wurtzite GaN (space group P63mc), As on N's site next to Li on Ga's site, in its lowest form at each charge / HSE06 (remark: not checked against measurements) / trace of the relaxation volume tensor for q = -1, EF at the VBM 13.8 Å³ / relaxation volume ΔV_rel of the -1 charge state, Fermi energy at the conduction band edge 7.7 Å³ / dΔE_f/dε for (001) in-plane biaxial strain (positive in tension), q = -1, εF = 0 at the VBM -345 meV/% / dE_f/dε (uniaxial stress ∥ [100], tensile ε > 0, q = -1, EF = E_VBM) -117 meV/%
monoclinic ZrO2, W incorporated on the Zr sublattice, spin-3/2 center with charge -1 and roughly C1 symmetry / PBEsol on HSE06 geometries / total net spin on oxygen atoms 0.70 electrons / total net spin on tungsten atoms 1.99 electrons / total net spin on zirconium atoms 0.31 electrons
o-HfO2 (space group Pca21, No. 29), pair made of F incorporated on the O sublattice and Si incorporated on the Hf sublattice, charge 0, spin 1/2, on the O site with 3 Hf at a mean 2.10 Å, about C1 symmetry, nucleus: O with 1 Si at 1.70 Å and 2 Hf at 2.10 to 2.23 Å, 1.7 Å from the atom with the most spin / r2SCAN on HSE06 geometries (remark: this charge is never the stable one; the electron may be partly the host's own) / electric quadrupole interaction constant eQV_zz/h of O-17 -3.14 MHz / spin-up minus spin-down electron count in the atom's Voronoi cell 0.038 electrons
SiH3 adsorbate on Si-terminated CoSi2(111) bearing 9.0 Cl atoms nm⁻², simulation cell of 1.12 nm² in the surface plane / r2SCAN+rVV10//rev-vdW-DF2 (remark: the same calculation in rev-vdW-DF2 missed its lab check on clean surfaces; the layer rearranges into a higher form than its reference, and a lower one may exist; may include a further rebuilding of the surface) / ΔEf [SiH4(g)/H2(g) reference] 0.11 eV / coverage-induced change in adsorption energy from the clean surface (positive if weaker) 1.12 eV
HfZrO4 (space group Pc, No. 7), pair made of Ta incorporated on the Hf sublattice and interstitial H, net spin moment: 1 μB for charge +1, 0 μB for charge 0, metastable defect configuration for charge +1 / r2SCAN (remark: one charge is never the lowest (negative U); one vibration describes it poorly; the host also self-traps holes; such barriers missed their lab check, and real ones can be far lower) / classical barrier for hole capture at charge state 0 (configuration-coordinate diagram) 0.00 eV
α-Al2O3 (space group R-3c), interstitial Al, net spin 0 μB at charge +1 and 1 μB at charge 0, in a metastable form at charge +1 / DD-r2SCAN (remark: a lower electronic state was found; such values missed their lab check) / lattice relaxation energy in charge state +1, starting from the relaxed structure of charge state 0 2.62 eV / electron–phonon coupling strength (Huang–Rhys factor) in charge state +1, from the geometry of charge state 0 46 / effective phonon frequency ħΩ for charge state +1 in the +1/0 configuration coordinate diagram 53 meV / effective phonon frequency ħΩ for charge state 0 in the +1/0 configuration coordinate diagram 54 meV / PL band width W(0 K) for hole capture by the 0 state 0.74 eV
clean AlN(10-10) surface, ordered monolayer of the phosphonic acid C11H23O3P (R-PO(OH)2 → RPO3H* + H*, R = undec-10-enyl, H* on a surface anion) / r2SCAN+rVV10 on rev-vdW-DF2 geometries (remark: not checked against measurements; a small difference, which magnifies errors; at one density or more, protons moved, so the layer isn't quite the equation's product) / grafting energy per additional molecule between grafting densities of 2.59 and 3.24 nm⁻² (negative = favourable) -8.0 eV
an O vacancy with added H near the interface of Al2SiO5 on GaN(0001), 1.1 Å into the amorphous Al2SiO5 from interface 2, the N face, (000-1), of GaN against Al2SiO5 / HSE06 (remark: one site in one model; shallow levels aren't counted; the passivant doesn't stay bonded at the defect; includes a wider rearrangement of the stack; its depth differs with its charge) / energetically favoured charge state with EF at the top of the GaN valence band 3 e / charge state with the lowest formation energy for EF at the CBM of GaN 1 e
H interstitial near the interface between h-BN and monolayer WSe2, 3.3 Å into the h-BN from interface 2, bonded to 1 N at charge +1, bonded to 2 B at charge -1 / HSE06+D3(BJ) (remark: one site in one model; one charge is only metastable; includes a wider rearrangement of the stack; not converged with the cell's size; this method missed its lab check; includes rebonding) / total mass-weighted displacement, +1/0 2.4 amu^½ Å
MgCp2 adsorbed on amorphous SiO2 with 4.1 OH per nm², coverage 0.69 per nm², intact / r2SCAN+rVV10 (remark: partly dissociated, with a bond stretched by over 18%; one small patch, and a learned potential made the glass; the surface is metastable, as it has a lower form) / largest-magnitude change in C-C bond length on adsorption (signed) -0.015 Å
Si-terminated PtSi(011) with P at the transition state for inward diffusion, b < a < c, P coverage 1.3 nm⁻², linking the lowest-energy adsorption site and the lowest-energy site no deeper than 2.37 Å / rev-vdW-DF2 (remark: the saddle leads to a state with a displaced host atom) / smaller of the two phosphorus normal-mode frequencies transverse to the reaction path with the host immobilized 273 cm^-1 / higher frequency of the two P modes orthogonal to the reaction coordinate in a rigid host 334 cm^-1
aqueous conversion of [Hf(C2H3NO2)(OH)4]²⁻ (distorted octahedral, singlet, ligand bound by 1 O on N and 1 carbonyl O) to [Hf(C2H4NO2)(OH)5]²⁻ (pentagonal bipyramidal, singlet, ligand bound by 1 O on N and 1 carbonyl O, protonated at amide N), balanced by liquid water; ligand, in any protonation state: acetohydroxamate / PBE0-D3(BJ)/SMD//B3LYP-D4 with no outer waters (remark: not checked against measurements) / Gibbs energy change under standard-state conditions at 25 °C 17.5 kJ/mol
amorphous In-Ga-Zn oxide (In:Ga:Zn = 1:3:6), Ga atom (bonded to 4 O; 2.98 Å from the defect) at interstitial H (charge -1; as a hydroxyl; nearest metals Zn at 2.3 Å, Zn at 2.3 Å, Zn at 2.6 Å, Zn at 2.7 Å and In at 2.8 Å) / HSE06 on r2SCAN geometries (remark: such values missed their lab check; a learned potential made the glass; metals trap two of the electrons, and in HSE06 such forms are almost never as stable as charge +1) / ⁷¹Ga quadrupolar coupling constant C_Q -14.2 MHz
cubic InAl3P4 (space group P-43m, No. 215), Ta incorporated on the Al sublattice, atomically ordered alloy / DD-RSH-CAM (remark: spin-orbit coupling matters here, and is left out; less sure for a partly filled d or f shell) / E(+2/+1) - E_VBM 0.63 eV / E_CBM - E(+2/+1) 1.91 eV / E(+1/0) - E_VBM 1.38 eV / E_CBM - E(+1/0) 1.17 eV
4H-SiC, Ge incorporated on the C sublattice, 4H, hex. C lattice site, uncharged / r2SCAN + T-matrix (remark: not checked against measurements) / frequency of the lowest phonon-scattering resonance, sharp or broad, determined from scattering phase shifts 5.4 THz
cubic WN (space group Pm-3m, No. 221), Os incorporated on the N sublattice / optB86b-vdW on r2SCAN geometries (remark: not checked against measurements) / solution energy of Os relative to bulk Os and N2 3.48 eV
cubic Y2O3, pair made of Al incorporated on the Y sublattice and Si incorporated on the Y sublattice, most favourable atomic arrangement for each defect charge / r2SCAN (remark: not checked against measurements) / lowest diagonal component of the elastic dipole tensor in its principal axes, for charge state -1 and a Fermi level at the valence band edge (positive if it swells the crystal) -12.0 eV / middle of the three eigenvalues of the elastic dipole P, charge state q = -1, Fermi level pinned at the VBM, P > 0 for expansion -6.9 eV / largest elastic dipole eigenvalue at charge -1, Fermi energy at the valence-band maximum (positive if the lattice expands) -5.1 eV
hydroxylated anatase TiO2(001) at a terminal OH coverage of 4.7 nm⁻², Si atom (bonded to H and 3 Cl, and to O of the surface) of intact adsorbed SiHCl3, surface coverage 0.78 nm⁻² / r2SCAN ΔSCF on r2SCAN+rVV10 geometries (remark: its lab check passed, but had no case like this; the real surface's full reconstruction is left out) / Si 2p3/2 BE (vs. E_vac of the adsorbate-free surface, one-point calibration to experiment) 108.09 eV
hexagonal TiSi2 (space group P6222, No. 180), mode I cleavage on (0001), C40 structure, cleaved between layers 2.19 Å apart, both surfaces terminated by Ti and Si / r2SCAN / bonds cut per unit area of the cleavage plane 31.3 per nm² / longitudinal elastic constant normal to the plane 416 GPa
amorphous InGaZnO4 of low density (4.75 g/cm³), O atom (neighbours Ga at 1.83 Å (which has 4 O), Zn at 1.96 Å (4 O), In at 2.18 Å (3 O); 3.1 Å from the defect) at an O vacancy holding one H (charge 0; as H on metal; the missing O was bonded to 2 In and 1 Zn; nearest metals In at 2.1 Å, Zn at 2.5 Å, In at 2.5 Å, Zn at 2.6 Å and Zn at 3.7 Å) / r2SCAN (remark: not checked against measurements; a learned potential made the glass; this form is never the stable one in HSE06) / one-third of the trace of the ¹⁷O hyperfine tensor -77.0 MHz / ¹⁷O hyperfine coupling Axx (smallest-magnitude principal value) -65.0 MHz / principal ¹⁷O hyperfine coupling constant of intermediate magnitude -65.0 MHz / principal ¹⁷O HFCC (largest in magnitude) -101 MHz
SrZrO3 perovskite with combined Bi_Sr and K_Sr substitution (1 and 1 per 8 f.u.), most stable configuration found, fully relaxed, P1 symmetry, pseudocubic a ≤ b ≤ c / PBEsol (remark: not checked against measurements; functionals give different space groups) / unit cell parameter a 4.086 Å / unit-cell edge length b 4.089 Å / lattice constant c 4.098 Å / volume per formula unit 68.48 Å³ / average inter-octahedral bond angle at the shared anions 155.1 deg / maximum deviation of the cell angles from 90° 0.7 deg
IrAl (CsCl prototype), Σ3 (112)[1-10] symmetric tilt grain boundary, Ta on Ir site, area per solute atom of 0.88 nm² / r2SCAN (remark: not checked against measurements) / solute-induced change in the work of separation per solute atom in the Rice-Wang model, solute staying where cleavage leaves it (negative = embrittling) -0.40 eV / change in work of separation per area, solute retained at the site exposed by cleavage -0.07 J m⁻² / ΔE_seg,surf vs substitutional site in bulk IrAl, as-cleaved solute position, negative if bound -1.47 eV
clean GaAs(110) surface, etch step *AsH2 + *AsH → *As + AsH3(g) (AsH3 forming from AsH2 and a neighbouring AsH; once the site has reacted with 3 HCl), periodic slab with a lateral area of 1.35 nm² / rev-vdW-DF2//r2SCAN+rVV10 (remark: not checked against measurements; a better way to the gas may need less; the product's form varies between like surfaces) / energy required to desorb the volatile reaction product 0.63 eV
reaction Cu(CH3C(O)CHC(CH2)O)(P(CH3)3)* → Cu(P(CH3)3)* + CH3C(O)CHC(CH2)O* on Al/Cu-terminated η2-CuAl(001) (axes b < c < a) / harmonic transition-state theory on RPBE//rev-vdW-DF2 (remark: a bond is so stretched that an adsorbate may be little more than its pieces) / log10 of the rate constant of the forward reaction in s⁻¹ at 200 °C 12.2 / log10 of the rate constant of the forward reaction in s⁻¹ at 300 °C 12.3 / log10 of the rate constant of the forward reaction in s⁻¹ at 400 °C 12.3